HSE06 predicts that the (110) surface of Ta4WMo (P4/mmm) (4.5 Å film) (remark: doubtful: it includes the strain energy of another functional's geometry) has a surface energy of 2.9 J m⁻².
PBEsol+D3(BJ) predicts that monoclinic Bi₄TeSeS (P2₁/m) (remark: doubtful: it includes the strain energy of another functional's geometry) has an excess enthalpy over a mechanical mixture of R3̄m Bi₄Se₂S and R3̄m Bi₄Te₂S of 7.368 meV per atom.
r²SCAN predicts that trigonal Ca₂Ni₃CuSi₂ (P3m1) has a ΔE_f of -0.5 eV per atom.
r²SCAN gives monoclinic Nb₄Ru₅Co (C2/m) a unit-cell parameter a of 14.23 Å, a unit-cell parameter b of 4.202 Å, a lattice constant c of 5.362 Å, a density ρ of 10.33 g/cm³, an average nearest-neighbor distance ⟨d_NN⟩ of 2.605 Å and a β (conventional cell) of 110.2 deg.
HISS predicts that a (100)-oriented orthorhombic Hf₂AlSi₂ surface (Immm) (9.6 Å thick film) (remark: doubtful: it includes the strain energy of another functional's geometry) has a surface energy of 1.9 J m⁻².
optB88-vdW gives CaBe2Ge2-type SrPd₂Sb₂ an average DOS within approximately ±0.2 eV of the Fermi level of 0.464 states/eV per atom.
LDA predicts that a (100)-oriented tetragonal CaRuCuSi₂ surface (I4̄m2) (11.9 Å thick film) (remark: doubtful: it includes the strain energy of another functional's geometry) has a surface energy of 1.7 J m⁻².
PBEsol gives a neutral B interstitial in YCuSi (Pmmm) (24-atom cell) a maximum host-atom displacement Δr_max of 0.371 Å.